First-principles data

At the r²SCAN with HSE06 band edges level, a vanadium atom occupying a Sc lattice site in C-type Sc$_{2}$O$_{3}$ (at the 24d position, 6 × O at ⟨d⟩ = 2.12 Å) (remark: such peaks were too low in GaN; this method missed its lab check on levels) shows an emission peak if radiative (electron capture at charge +1) of 1.88 eV.